First-principles data

According to r²SCAN+U, NiF3 (R-3) has a nearest neighbours (Ni–F) of 1.79 Å. At the r2SCAN level, Sm4N2S3 (C2/m) shows a nearest neighbours (Sm–N) of 2.20 Å and a nearest neighbours (Sm–S) of 2.79 Å. At the r2SCAN level, RhTi2 (I4/mmm) shows a nearest neighbours (Ti–Rh) of 2.68 Å. At the r²SCAN+rVV10 level, CaNa5Br7 (Cmcm) shows a nearest neighbours (Na–Br) of 2.87 Å and a nearest neighbours (Ca–Br) of 2.91 Å. At the r2SCAN level, SnBeAg2S4 (I-42m) shows a nearest neighbours (Be–S) of 2.14 Å, a nearest neighbours (Sn–S) of 2.43 Å and a nearest neighbours (Ag–S) of 2.55 Å. At the r²SCAN+rVV10 level, Ca2Ba2As2O (I4/mmm) shows a nearest neighbours (Ca–O) of 2.35 Å, a nearest neighbours (Ba–O) of 2.86 Å and a nearest neighbours (Ca–As) of 3.16 Å. According to r²SCAN+rVV10, Hg2TeO3 (Pma2) has a nearest neighbours (Te–O) of 1.86 Å and a nearest neighbours (Hg–O) of 2.17 Å. According to r2SCAN, MnTe2 (Pnnm) has a nearest neighbours (Te–Te) of 2.79 Å and a nearest neighbours (Mn–Te) of 2.86 Å. At the r2SCAN level, Ba2Cu2O5 (Pna21) shows a nearest neighbours (Cu–O) of 1.81 Å and a nearest neighbours (Ba–O) of 2.57 Å. According to r2SCAN, LiPr2IrO6 (P21/c) has a nearest neighbours (Ir–O) of 1.93 Å, a nearest neighbours (Li–O) of 2.05 Å and a nearest neighbours (Pr–O) of 2.39 Å. At the r²SCAN+rVV10 level, YSbSe3 (P21/m) shows a nearest neighbours (Sb–Se) of 2.64 Å and a nearest neighbours (Y–Se) of 2.84 Å. At the r²SCAN+U level, Fe3F8·2H2O (P-1) shows a nearest neighbours (O–H) of 0.97 Å, a nearest neighbours (H–F) of 1.82 Å and a nearest neighbours (Fe–F) of 1.93 Å.